DFT results

When rhombohedral La2MgPtO6 (space group R-3, rhombohedral) is calculated with r²SCAN (remark: without LO-TO splitting), the highest zone-center phonon is 697 cm⁻¹.
When rhombohedral Sb8Te9 (space group R-3m, rhombohedral) is calculated with r2SCAN+rVV10, the rms displacement along one axis at 298 K (Sb) is 0.125 Å and the rms displacement along one axis at 298 K (Te) is 0.107 Å.
We ran PBEsol + spin-orbit coupling on monoclinic Ta2PdS6 (space group C2/m, monoclinic) and found that its plasma energy is 2.2 eV, its root mean square Fermi speed is 0.49 ×10⁶ m/s, its coupling weighted logarithmic mean phonon energy is 15 meV, its coupling weighted root mean square phonon energy is 21 meV, its lambda times mean square phonon energy is 140 meV² and its phonon energy below which half of lambda lies is 14 meV.
We ran r²SCAN on monoclinic Ag4HgGe2S7 (space group Cc, monoclinic) (remark: without LO-TO splitting) and found that its highest zone-center phonon is 415 cm⁻¹.
We ran HSE06 + spin-orbit coupling on CB electrons in trigonal ordered W0.5Mo0.5S2 (space group P-3m1, trigonal) and found that its Seebeck coefficient at 900 K (doping 1e+18 per cm³) is -707 μV/K, its Seebeck coefficient at 900 K (doping 1e+19 per cm³) is -510 μV/K, its Seebeck coefficient at 900 K (doping 1e+20 per cm³) is -316 μV/K and its Seebeck coefficient at 900 K (doping 1e+21 per cm³) is -142 μV/K.
We ran HSE06 + spin-orbit coupling on CB electrons in orthorhombic strontium metavanadate (SrV2O6) (space group C222, orthorhombic) and found that its Seebeck coefficient at 600 K (doping 1e+18 per cm³) is -759 μV/K, its Seebeck coefficient at 600 K (doping 1e+19 per cm³) is -561 μV/K, its Seebeck coefficient at 600 K (doping 1e+20 per cm³) is -364 μV/K and its Seebeck coefficient at 600 K (doping 1e+21 per cm³) is -172 μV/K.
We ran r²SCAN on tetragonal CdSiN2 (space group I-42d, tetragonal) and found that its rms displacement along one axis at 0 K (Cd) is 0.036 Å, its rms displacement along one axis at 0 K (Si) is 0.039 Å and its rms displacement along one axis at 0 K (N) is 0.050 Å.
We ran PBEsol + spin-orbit coupling on hexagonal Zr5Sn3N (space group P63/mcm, hexagonal) and found that its phonon energy below which half of the resistivity at 77 K lies is 13 meV.
We ran r²SCAN on tetragonal ZrMoN (space group P4/nmm, tetragonal) and found that its phonon-limited resistivity at 300 K is 19.0 μΩ cm.
We ran r²SCAN on orthorhombic Sr2Bi2O5 (space group Pnma, orthorhombic) (at T = 300 K) and found that its median speed (heat carriers along the worst direction) is 1.2 km/s and its median lifetime (heat carriers along the worst direction) is 24 ps.
When cubic EuBe13 (space group Fm-3c, cubic) is calculated with PBEsol, the phonon-limited resistivity at 300 K is 18.0 μΩ cm.
We ran r2SCAN + spin-orbit coupling on W3MoSe4S4 (space group P3m1) (remark: The undoped crystal's own electrons and holes change the coefficient by 10 μV/K or more up to 10¹⁹ per cm³ at 900 K, and the second set's often at heavier doping and lower temperature too. Those values hang on the gap, and on giving electrons and holes the same relaxation time. r2SCAN usually makes a gap too narrow. HSE06 gives these bands a gap of 0.96 eV) and found that its undoped Seebeck coefficient (600 K) is -199 μV/K and its undoped Seebeck coefficient (900 K) is -161 μV/K.
When hexagonal Ni2SbTe2 (space group P63/mmc, hexagonal) is calculated with PBEsol + spin-orbit coupling, the superconducting temperature at other mu star (0.10) is 0.00 K and the superconducting temperature at other mu star (0.16) is 0.00 K.
We ran HSE06 on orthorhombic Ga(NH3)F3 (space group Aem2, orthorhombic) and found that its electronic permittivity is 2.23, its refractive index is 1.49, its birefringence is 0.008, its reflectance below the gap is 0.039 and its electronic polarisability is 4.87 Å³ per formula unit.
When tetragonal Zr2NiRuSb2 (space group I-42d, tetragonal) is calculated with r2SCAN + spin-orbit coupling (remark: The undoped crystal's own electrons and holes change the coefficient by 10 μV/K or more up to 10¹⁸ per cm³ at 600 K and up to 10¹⁹ at 900 K, and the second set's often at heavier doping and lower temperature too. Those values, of which some even have their sign reversed, hang on the gap, and on giving electrons and holes the same relaxation time. HSE06 gives these bands a gap of 0.83 eV), the undoped conductivity over relaxation time (a, 300 K) is 8.8e-06 ×10¹⁸ per Ω m s, the undoped conductivity over relaxation time (a, 600 K) is 0.014 ×10¹⁸ per Ω m s, the undoped conductivity over relaxation time (a, 900 K) is 0.24 ×10¹⁸ per Ω m s, the undoped conductivity over relaxation time (c, 300 K) is 6.8e-06 ×10¹⁸ per Ω m s, the undoped conductivity over relaxation time (c, 600 K) is 0.0086 ×10¹⁸ per Ω m s and the undoped conductivity over relaxation time (c, 900 K) is 0.13 ×10¹⁸ per Ω m s.
When electrons in MgZn3Se4 (space group I-42m) is calculated with r2SCAN + spin-orbit coupling, the Seebeck coefficient at 300 K (doping 1e+18 per cm³) is -255 μV/K, the Seebeck coefficient at 300 K (doping 1e+19 per cm³) is -94 μV/K and the Seebeck coefficient at 300 K (doping 1e+20 per cm³) is -25 μV/K.
When orthorhombic YCuO3 (space group Pnma, orthorhombic) is calculated with r²SCAN, the highest phonon frequency is 667 cm-1, the highest longitudinal phonon frequency at gamma is 667 cm-1, the mean phonon frequency is 348 cm-1, the Debye temperature of the mean phonon frequency is 668 K, the widest phonon gap is 0 cm-1 and the zero point energy is 64.7 meV/atom.
When holes in CoGeS (space group P21/c) is calculated with HSE06 + spin-orbit coupling, the Seebeck coefficient at 900 K (doping 1e+18 per cm³) is 139 μV/K, the Seebeck coefficient at 900 K (doping 1e+19 per cm³) is 175 μV/K, the Seebeck coefficient at 900 K (doping 1e+20 per cm³) is 254 μV/K and the Seebeck coefficient at 900 K (doping 1e+21 per cm³) is 120 μV/K.
We ran r²SCAN on orthorhombic La3InO6 (space group Cmc21, orthorhombic) and found that its mean phonon frequency (La) is 139 cm-1, its mean phonon frequency (In) is 164 cm-1 and its mean phonon frequency (O) is 355 cm-1.
When tetragonal Zr2Pd2GaSb (space group I-42d, tetragonal) is calculated with r²SCAN, the highest phonon frequency is 230 cm-1, the highest longitudinal phonon frequency at gamma is 230 cm-1, the mean phonon frequency is 156 cm-1, the Debye temperature of the mean phonon frequency is 300 K, the widest phonon gap is 0 cm-1 and the zero point energy is 29.1 meV/atom.
We ran r²SCAN on SrPd (space group Cmcm) and found that its superconducting temperature at other mu star (0.10) is 0.00 K and its superconducting temperature at other mu star (0.16) is 0.00 K.
We ran r2SCAN+U on rhombohedral MgNi4O8 (space group R-3m, rhombohedral) and found that its energy above hull is 57 meV/atom and its density is 4.81 g/cm³.
When cubic ordered Ge0.125Si0.875 (space group P-43m, cubic) is calculated with r2SCAN + spin-orbit coupling (remark: The undoped crystal's own electrons and holes change the coefficient by 10 μV/K or more up to 10¹⁸ per cm³ at 600 K and up to 10¹⁹ at 900 K, and the second set's often at heavier doping and lower temperature too. Those values hang on the gap, and on giving electrons and holes the same relaxation time. r2SCAN usually makes a gap too narrow. HSE06 gives these bands a gap of 0.94 eV), the undoped carriers of each sign (300 K) is 1.7e+14 per cm³, the undoped carriers of each sign (600 K) is 1.5e+17 per cm³ and the undoped carriers of each sign (900 K) is 2.1e+18 per cm³.
When monoclinic bismuth diselenide (BiSe2) (space group C2/m, monoclinic) (at T = 600 K) is calculated with r2SCAN+rVV10, the frequency below which heat is carried (50%) is 28 cm-1 and the frequency below which heat is carried (90%) is 89 cm-1.